{"compound": "an adlayer of atomic N on Al-terminated D023-ZrAl3(110)", "system": "1.47 nm² cell", "method": "rev-vdW-DF2", "remark": "the surface itself rearranges; may be far too high, as forms that rebuild the surface were set aside", "work function (8.2 per nm²) [eV]": 3.87, "work function (10.2 per nm²) [eV]": 3.91}
{"compound": "diamond cubic Si", "space_group": "Fd-3m", "system": "interstitial Os, charge +1, spin 1/2, about D2d symmetry, nucleus: Os with 10 Si at 2.45 to 2.75 Å, part of the defect and with the most spin", "method": "hybrid DFT (HSE06)", "remark": "transition-metal guests' couplings missed their lab check; sensitive to the k-mesh; the orbital term is left out, and may be large; the isotropic part lacks core polarization; in a test radical the isotropic part was over 25% off the all-electron value", "axial ¹⁸⁹Os hyperfine coupling b (A∥ = a + 2b) [MHz]": 37.4}
{"compound": "MgO", "space_group": "Fm-3m", "system": "In on Mg's site next to a vacancy of Mg, in the lowest form on its migration path", "method": "DFT (r2SCAN)", "remark": "a rival form or path lies close; not checked against measurements", "lowest principal value of the elastic dipole (positive if it expands the crystal) (charge -1, Fermi level at the valence band top) [eV]": 7.4, "middle principal value of the elastic dipole (positive if it expands the crystal) (charge -1, Fermi level at the valence band top) [eV]": 9.3, "highest principal value of the elastic dipole (positive if it expands the crystal) (charge -1, Fermi level at the valence band top) [eV]": 9.4}
{"compound": "gaseous 1-dimethylamino-2-propanol (Hdmap)", "system": "C atom (bonded to 3 H and N; one of 2 alike), isolated, in vacuum", "method": "r2SCAN+rVV10", "shortest bond length C-H [Å]": 1.09, "longest bond length C-H [Å]": 1.10, "bond length C-N [Å]": 1.45}
{"compound": "gas-phase dissociative ionization e⁻ + SiF3(OtBu) → SiF3⁺ + OtBu + 2 e⁻", "method": "ωB97M-V//ωB97X-D3(BJ)", "remark": "not checked against measurements", "thermochemical threshold energy at 0 K [eV]": 14.55}
{"compound": "O_i in a-In-Ga-O (In:Ga = 1:2)", "system": "peroxide dumbbell when relaxed at charge 0, O–Ga bonds of 1.90/2.05 Å at one end and 1.97/2.01 Å at the other, εF at CBM, vs. ½O₂", "method": "hybrid DFT (HSE06)", "remark": "a learned potential made the glass; not checked against measurements, and a related check on crystals missed; one site in one model", "formation energy (charge -2) [eV]": -1.42}
{"compound": "aqueous conversion of [Co(C2H6O7P2)(H2O)4] (octahedral, quartet, ligand bound by 2 phosphoryl O, protonated at alcohol O and phosphoryl O ×2) to [Co(C2H6O7P2)(H2O)5] (octahedral, quartet, ligand bound by 1 phosphoryl O, protonated at alcohol O and phosphoryl O ×2)", "system": "balanced by liquid water; ligand, in any protonation state: 1-hydroxyethane-1,1-diphosphonate", "method": "r2SCAN-D4/SMD//B3LYP-D4 with no outer waters", "remark": "not checked against measurements", "standard Gibbs energy change at 25 °C [kJ/mol]": 6.3}
{"compound": "H-terminated Si₀.₅Ge₀.₅(100)-(2×1) (one H per dimer atom)", "system": "band of the antisymmetric Mo-O stretch of O bonded to Mo (one mode per cell) at the reacting site after the step Si-H* + MoO2Cl2 → Si-MoO2Cl* + HCl, A_cell = 1.2 nm²", "method": "r2SCAN+rVV10", "remark": "one random arrangement of the alloy; the product may have lower forms", "mean length of the stretching bonds [Å]": 1.690, "Cartesian force constant between the bond's two atoms (along the bond) [eV/Å²]": 48.1}